| compound | symmetry | system | method | remark | result |
|---|---|---|---|---|---|
| gaseous SnH3(NCO)⁺ | - | doublet, cation of: trihydrido(isocyanato)tin | ωB97X-D3(BJ) | - | Hirshfeld charge on the Sn atom 0.71 e; Hirshfeld charge on each H atom -0.01 e; Hirshfeld charge on the isocyanato ligand 0.33 e; Hirshfeld spin population on the Sn atom 0.02; Hirshfeld spin population on each H atom 0.02; Hirshfeld spin population on the isocyanato ligand 0.96 |
| InGaZnO4 | P2/m | S_O, cations ordered, O site, first shell of 2 Ga + 2 Zn with mean distance 2.03 Å, m_tot = 0 μB at q = +2 and 1 μB at q = +1, metastable (not lowest-energy) state at q = +2 | HISS | one charge is never the lowest (negative U); a lower electronic state was found; one vibration describes it poorly; such values missed their lab check | Huang Rhys factor (charge +2, from the geometry of charge +1) 54; effective phonon energy (charge +2, along the +2/+1 configuration coordinate) 41 meV; effective phonon energy (charge +1, along the +2/+1 configuration coordinate) 24 meV |
| bare TiN(100) | - | reaction C2H3O2* + H2O → AcOH + OH* at a full inhibitor layer of acetic acid (bound by AcOH → C2H3O2* + ½ H2; 5.6 per nm²), 1.78 nm² cell | RPBE//r²SCAN+rVV10 | r2SCAN+rVV10 missed its lab check on layers' densities and losses; a higher saddle may lie on the way; the saddle may be that of another motion; the top comes before the co-reactant splits | activation barrier (from the adsorbed state) 1.42 eV; transition-state energy (relative to the separated reactants) 1.31 eV |
| 0.25 ML O(hcp)/Ru(0001)-(2×2) | - | Cl atom (bonded to In) of intact adsorbed InCl3, 0.99 nm⁻² coverage | r²SCAN+rVV10 | partly dissociated, with a bond stretched by over 18%; at best metastable, as a reacted form is lower | bond length Cl-In 2.30 Å; height above the adsorbate-free surface's top heavy atom 3.4 Å |
| α-Al2O3 | R-3c | Sb on Al's site, net spin 1 μB at charge -1 and 0 μB at charge -2 | r²SCAN + one-dimensional multiphonon theory with HSE06 coupling | such values missed their lab check badly, and real capture can be far faster | direct multiphonon capture cross-section at 300 K (electron capture at charge -1) 3.4e-19 cm² |
| water-only wet etch step on an oxidized Ti nitride surface (cluster Ti(OH)3-NHTi(OH)3, Ti-N bond hydrolyzed) | - | pure-water hydrolysis, 3 explicit water molecules added | LC-ωPBE-D3(BJ)/SMD//B3LYP-D4 | this method missed its lab check; the change with temperature is unreliable; the metal has fewer neighbors than in many solids, so may react far more easily than its film; the metal may hold too few waters; ωB97M-V's barriers on metals are below measured ones; forms with a further bridge, which can be much lower, were left out | log10 of the Eyring rate per bond in s⁻¹ (80 °C, in pure water) 9.7; log10 of the Eyring rate per bond in s⁻¹ (160 °C, in pure water) 9.0 |
| gas-phase dissociative electron attachment e⁻ + MgH(NMe2) → Mg(NMe2) + H⁻ | - | - | r²SCAN-D4//ωB97X-D3(BJ) | not checked against measurements | thermochemical threshold energy at 0 K 2.13 eV |
| free-standing Hf0.5Zr0.5O2 slab (parent phase: monoclinic P21/c, orientation: (001), cation layers: 6) | - | alternating Hf and Zr planes, 2 O replaced by NH per 27 Å² cell on each surface | PBEsol on r²SCAN+rVV10 geometries | not checked against measurements; sensitive to the arrangement of H | magnitude of the difference between its faces' vacuum levels 0.40 eV |
| amorphous In-Ga-Zn oxide (In:Ga:Zn = 1:1:4) | - | O atom (bonded to 4 Zn at 1.97 to 2.03 Å), defect-free, quenched sample 3 | r²SCAN with semicore states | such values missed their lab check; a learned potential made the glass | quadrupole coupling C_Q of ¹⁷O -2.87 MHz |
| the first transition state in the aqueous cleavage of the Sn-O bond of Sn(OH)3-OGa(OH)2(H2O) (a cluster model of an oxide of In, Ga, Zn or Sn, such as IGZO or ITO) by H2O2 (keeping its O-O bond) | - | 3 further explicit waters, etchant at 1 mol/L, a path on which the metal first binds the new group; at this point: Sn-O forms | B3LYP-D4/C-PCM | - | Sn-O distance (bond to the leaving group) 1.949 Å; magnitude of the imaginary frequency 91 cm-1; Sn-O distance (forming bond) 3.116 Å; angle between the forming bond and the bond to the leaving group 83 degrees |
| antipolar HfO2, orthorhombic, SG 61 (Pbca) | - | εxx = εyy = 0% referred to the polar phase's (101) plane, this phase's own lowest-energy orientation | r2SCAN | not checked against measurements | calculated band gap 4.86 eV |
| [Ru(C2H7O7P2)(H2O)5]²⁺(aq) | - | octahedral, doublet, ligand bound by 1 phosphoryl O, protonated at alcohol O and phosphoryl O ×3; ligand, in any protonation state: 1-hydroxyethane-1,1-diphosphonate | B3LYP-D4/C-PCM with no outer waters | - | O-H bond length of the most positive H 0.975 Å; zero-point energy 652.4 kJ/mol; coordination number of Ru 6 |
| Yb replacing a host Li atom at the 180° domain wall lying in the (11-20) plane of ferroelectric LiNbO3 (R3c) | - | Y-wall, charge state +2, defect site (0.25, 0.25, 0.25) in rhombohedral coordinates of the non-polar reference structure, 82 Å² wall area per defect | HSE06 on r²SCAN+rVV10 geometries | not checked against measurements | barrier for the same area of wall without the defect 0.219 eV |
| H-covered 3C-SiC(001)-2×1 | - | band of the Si-H stretch of SiH bonded to two C and Si (2 modes per cell) at the reacting site before the step CH3(g) + H* → CH4(g) (at a surface Si atom), cell area 1.5 nm² | r²SCAN+rVV10 | - | mean length of the stretching bonds 1.485 Å; Cartesian force constant between the bond's two atoms (along the bond) 16.4 eV/Å² |
| bare Si(001)-2×1 surface | - | reaction B2H6(g) → BH3* + BH3* (dissociative adsorption; the two halves go to opposite ends of two neighbouring dimers) at whichever two nearby dimer atoms give the lowest path (bare Si and bare Si), 2.36 nm² surface cell | rev-vdW-DF2//r²SCAN+rVV10 | not checked against measurements | adsorption energy before reaction (negative if bound) -0.40 eV; reaction energy (from the separated reactants to the product) -1.05 eV; reaction energy (from the separated reactants to the product, at the best site found) -1.21 eV |
| amorphous In-Ga-Zn oxide (In:Ga:Zn = 3:1:2) | - | O atom (bonded to 2 In and 1 Zn; to 2 In and 2 Zn without the defect; 3.04 Å from the defect) at interstitial H (charge -1; as H on metal; nearest metals Zn at 1.7 Å, Ga at 1.8 Å, In at 2.6 Å, Ga at 3.2 Å and Zn at 3.2 Å) | HSE06 on r²SCAN geometries | such values missed their lab check; a learned potential made the glass; usually not the lowest form at this charge | quadrupole coupling C_Q of ¹⁷O 3.79 MHz |
| gaseous As(SH)⁻ | - | doublet, anion of: (sulfanyl)arsenic | ωB97X-D3(BJ) | - | zero-point energy 0.234 eV |
| AlB2-type TaB2 | P6/mmm | r2SCAN-relaxed structure | PBEsol + Boltzmann transport with a constant relaxation time | the same calculation in r2SCAN missed its lab check on Hall coefficients for a constant mean free path | ordinary weak-field Hall coefficient at 295 K (negative if electron-like) (field along a) -1.19 ×10⁻¹⁰ m³/C; ordinary weak-field Hall coefficient at 295 K (negative if electron-like) (field along c) -0.937 ×10⁻¹⁰ m³/C; ordinary weak-field Hall coefficient at 295 K (negative if electron-like) (averaged over directions) -1.11 ×10⁻¹⁰ m³/C |
| amorphous 2:3:1 indium-gallium-zinc oxide | - | Ga atom (bonded to 4 O; 3.04 Å from the defect) at interstitial H (charge -1; as H on metal; nearest metals Ga at 1.8 Å, In at 2.0 Å, Ga at 2.8 Å, Ga at 3.0 Å and Ga at 3.2 Å) | LAK on r²SCAN geometries | such values missed their lab check; a learned potential made the glass; usually not the lowest form at this charge | quadrupole coupling C_Q of ⁷¹Ga -13.6 MHz |
| reaction Rh(CH2CHCH2)3(g) + 3/2 CH3OH(g) → Rh(s) + 3/2 HCHO(g) + 9/2 C2H2(g) + 9/2 H2(g) | - | - | CCSD(T) with measured sublimation enthalpies | - | reaction enthalpy at 298 K 9.64 eV |
| clean GaN(0001)-2×2 with Ga adatoms | - | gain peak (mostly the antisymmetric stretch of H bonded to two Ga) in the infrared difference spectrum (after less before, reacting groups only, field normal to the surface, 20 cm-1 line width) of the step H2O(g) → OH* + H* (at an adatom and the nearest rest atom (bare Ga and bare Ga)), 1.0 nm² cell | r²SCAN+rVV10 | not checked against measurements; the product may have lower forms | infrared intensity gained (per cell, as that of one line of the same height) 11 km/mol |
| boron replacing a dangling-bond carbon atom back-bonded to three silicon atoms close to the interface of SiO2 with the polar surfaces of 4H-SiC | - | 0.9 Å inside 4H-SiC from interface 2, SiO2/4H-SiC on the (000-1) C face | HSE06 | one site in one model | net spin moment (charge state -2) 0.00 μB; length of the B atom's shortest bond, to Si (charge state -2) 1.873 Å; intrinsic atomic orbital (IAO) charge of the B atom (charge state -2) -1.21 e |
| elementary step CH3CH(CH3)NCCHN* → CH3C(CH3)NCCHN* + H* at the Al/Co-terminated (110) surface of CoAl | - | - | r²SCAN+rVV10//rev-vdW-DF2 | not checked against measurements; the energy of spin polarization is rev-vdW-DF2's; the slab's lower magnetic state isn't used | reaction energy (each species adsorbed separately) -0.52 eV |
| gas-phase reaction Mo(EtCp)(CO)2(NO) → Mo(EtCp)(CO)2 + NO | - | - | r²SCAN-D4//PBE0-D3(BJ) | not checked against measurements; a ground state's spin is unsure | bond dissociation enthalpy at 298 K 369.3 kJ/mol |